Simulation summary

According to PET-OMat-S (machine-learned potential), CoCu [C2/m] has a bulk modulus B$_0$ of 168 GPa. At the PBE level, the (100) facet of ordered Ga$_{0.5}$Al$_{0.5}$N [Pmn2$_1$] (4.8 Å thick film) shows a surface energy γ of 2.0 J/m2. According to LDA, a two-dimensional (2D) nanosheet of Sn$_2$PtS$_3$Se$_3$ [Cm] (2L) has a calculated energy band gap of 0.8 eV. According to PBE, the (100) facet of GaAl$_2$N$_2$As [P2$_1$] (10.3 Å thick film) has an EA of 3.9 eV. At the PBE level, a Si-on-P substitution (Si$_\text{P}$) (4-fold site) in InBP$_2$ [R3m] (1 of 14 replaced) shows an a of 3.646 Å, a unit-cell parameter c of 19.17 Å, a ⟨d$_{NN}$⟩ at the dopant site of 1.994 Å and a ΔV$_{atom}$/V$_{atom}$ of -0.699 %. According to PBE, ordered Sn$_{0.5}$Ge$_{0.25}$Si$_{0.25}$ [P3m1] (remark: without LO-TO splitting) has a highest Γ-point phonon frequency of 314 cm-1. According to PBE, the (110) facet of B2 NiMn (12.2 Å thick film) has a magnetic moment per atom of 2.2 μB per atom. At the PBEsol level, the (001) surface of HfMoSi [Pnma] (4.1 Å film) shows an average nearest-neighbour interatomic distance of 2.578 Å, an extent of the slab's atomic coordinates along the surface normal of 2.378 Å and a min. internuclear distance of 2.497 Å. At the SevenNet-l3i5 (machine-learned potential) level, a neutral native Sb interstitial (Sb$_\text{i}$) in CuPt-ordered GaAs$_{0.5}$Sb$_{0.5}$ [R3m] (28-atom simulation cell, with respect to the elemental phases) shows a defect formation energy of 2.6 eV. At the r2SCAN level, the (010) facet of ordered CoAs$_{0.5}$Sb$_{0.5}$ [Cm] (5.5 Å thick film) shows a WF of 4.8 eV. At the r2SCAN+D3(BJ) level, a S-on-Se substitution (S$_\text{Se}$) (site 1 of 4) in NbW$_2$MoSe$_8$ [Pmm2] (1 of 16 replaced) shows an a of 3.334 Å, a unit cell dimension b of 12.87 Å, a unit-cell parameter c of 5.773 Å, a ⟨d$_{NN}$⟩ (dopant site, 3-fold coordination) of 2.416 Å and a ΔV$_{atom}$/V$_{atom}$ of -0.734 %. According to PBE, the (010) facet of ordered Ge$_{2.5}$Si$_{1.5}$C [Cm] (5.5 Å thick film) has an average nearest-neighbour interatomic distance of 2.090 Å, an extent of the slab's atomic coordinates along the surface normal of 4.902 Å and a min. internuclear distance of 1.525 Å. At the PBEsol level, a neutral S-on-Hf antisite in a sheet of HfS2 (36-atom cell, Hf-rich) shows a defect formation energy of 6.5 eV. According to PW91, a (001) slab of Y$_2$Al$_3$As$_2$ (approximately 14 Å thick, indexed in the unit cell of the ordered structure) has a WF of 3.6 eV. At the revPBE level, the (010) facet of RhPbBi [Ima2] (10.1 Å thick film) shows a N(E) within ~0.2 eV of E$_F$ of 0.663 states/eV per atom. At the PBE level, the (110) surface of Y2PtZn [P4/mmm] (7.5 Å film) shows a surface energy γ of 1.1 J/m2.